DFT results

amorphous InGaZnO4 of low density (5.53 g/cm³), Zn atom (neighbours O at 1.91, 1.92 and 1.98 Å; H at 1.75 Å; nearest metal Zn at 3.09 Å; 1.75 Å from the defect) at interstitial H (charge 0; as H on metal; nearest metals Zn at 1.7 Å, Zn at 1.8 Å, Ga at 3.1 Å, Zn at 3.4 Å and Ga at 3.6 Å) by LAK on r2SCAN geometries (remark: a learned potential made the glass; the structure isn't a minimum in HSE06; this form is never the stable one in HSE06) → net s spin on the atom (in its PAW sphere) -0.005 electrons, net p spin on the atom (in its PAW sphere) 0.019 electrons, net d spin on the atom (in its PAW sphere) 0.054 electrons
clean Cu(111), RuO4 adsorbed on a full inhibitor layer of pyridine (bound by pyridine → C5H4N* + ½ H2; 4.7 per nm²), less one molecule per cell,, in-plane cell area 1.48 nm² by transition-state theory on optB88-vdW//r2SCAN+rVV10 (remark: not checked against measurements; with estimated vibrations) → Arrhenius activation energy of molecular desorption (250 °C) 2.89 eV, log10 of the rate constant of molecular desorption in s⁻¹ (150 °C) -17.4, log10 of the rate constant of molecular desorption in s⁻¹ (250 °C) -10.8, log10 of the rate constant of molecular desorption in s⁻¹ (350 °C) -6.4
NbO⁻ formation by electron attachment to gas-phase NbO$_{2}$ with loss of a neutral oxygen atom by CCSD(T)//ωB97X-D3(BJ) (remark: not checked against measurements; some of this molecule's thresholds have a large triples correction) → thermochemical threshold energy at 0 K 5.38 eV
t-HfO$_{2}$ (101) slab in vacuum (P42/nmc, 4 cation layers), indexing cell: 3.6 × 3.6 × 5.2 Å, adsorbates: none by r2SCAN+rVV10 (remark: not checked against measurements) → mean bond length in cation layer 1 (counted from the surface, mean of both faces) 2.155 Å, mean bond length in cation layer 2 (counted from the surface, mean of both faces) 2.152 Å
H-covered 3C-SiC(001)-2×1, reaction CH3(g) + H* → CH4(g) (abstraction by a radical) at a surface Si atom, in-plane supercell area 1.52 nm² by r2SCAN+rVV10 (remark: this method missed its lab check on barriers) → activation barrier (from the adsorbed state) 0.18 eV, transition-state energy (relative to the separated reactants) 0.04 eV, reverse barrier (from the adsorbed products) 1.08 eV, overall barrier (largest rise from any state to a later one, desorption included) 0.18 eV
Rh_5/ML-MoS$_{2}$ (ML = monolayer), best structure from the search, no reaction with the substrate by rev-vdW-DF2 (remark: the same calculation in r2SCAN+rVV10 missed its lab check; rests on an intact structure that is metastable against reacting with the surface) → energy to split into adsorbed clusters of 3 and 2 atoms 1.33 eV
a-In–Ga–Zn–O with cation ratio In:Ga:Zn = 1:3:2, O atom (bonded to 1 In, 1 Ga and 1 Zn; 2.87 Å from the defect) at an O vacancy holding one H (charge -1; as H on metal; the missing O was bonded to 2 In, 1 Ga and 1 Zn; nearest metals In at 2.0 Å, In at 2.2 Å, Ga at 2.2 Å, Zn at 2.3 Å and Ga at 3.5 Å) by LAK on r2SCAN geometries (remark: such values missed their lab check; a learned potential made the glass; metals trap two of the electrons, and in HSE06 such forms are almost never as stable as charge +1) → quadrupole coupling C_Q of ¹⁷O 4.35 MHz
amorphous In-Ga-Zn oxide (In:Ga:Zn = 2:3:1), In atom (neighbours O at 2.08, 2.09, 2.14 and 2.31 Å; H at 2.07 Å; nearest metal Ga at 2.95 Å; 1.93 Å from the defect) at an O vacancy holding one H (charge 0; as H on metal; the missing O was bonded to 1 In and 2 Ga; nearest metals Ga at 1.9 Å, In at 1.9 Å, Ga at 2.1 Å, Ga at 3.1 Å and Ga at 3.6 Å) by HSE06 on r2SCAN geometries (remark: not checked against measurements; a learned potential made the glass; this method's Ga and In couplings were 30 to 70% too small in two measured radicals; the isotropic part lacks core polarization; this form is never the stable one in HSE06) → isotropic ¹¹⁵In hyperfine coupling 1437 MHz, principal ¹¹⁵In hyperfine value (smallest in size) 1395 MHz, principal ¹¹⁵In hyperfine value (middle in size) 1400 MHz, principal ¹¹⁵In hyperfine value (largest in size) 1516 MHz